Calculated properties

Crystal, Symmetry, System, Method, Result
1L-MoTe2/1L-GeSe, -, -, HSE06 with r2SCAN's spin-orbit shift, calculated band gap of GeSe 1.82 eV; calculated band gap of MoTe2 1.37 eV
"RbIO3(11-20)/SiC(100) (F-43m) interface, lattice match 2", -, -, r2SCAN+rVV10, d_min (film–substrate) 1.21 Å
cubic La(111)/Zr5Si3(10-11) interface, -, -, r2SCAN+rVV10, ideal work of separation 2.48 J m⁻²; d_min (film–substrate) 2.94 Å; interfacial contact potential -0.126 eV
"GaAs(111)B/hexagonal CdS(0001)A interface, lattice match 2", -, -, r2SCAN+rVV10, ideal work of separation 1.58 J m⁻²; d_min (film–substrate) 2.37 Å; interface dipole Δ 0.552 eV
Pmn21 Cu2CdSiS4(010) on Fm-3m LiI(111), -, -, r2SCAN+rVV10, ideal work of separation 0.360 J m⁻²; d_min (film–substrate) 2.48 Å; interface dipole Δ 0.600 eV
hexagonal CdSe(0001)A/KErTe2(0001) interface, -, -, r2SCAN+rVV10, ideal work of separation 0.601 J m⁻²; d_min (film–substrate) 3.00 Å; interface dipole Δ 3.27 eV
RbNdS2(0001)/WSe2(0001) interface, -, -, r2SCAN+rVV10, ideal work of separation 0.192 J m⁻²; d_min (film–substrate) 3.46 Å; interface dipole Δ -1.51 eV
CaHg3, #194, (0001) facet, r2SCAN, E_vac − EF 3.77 eV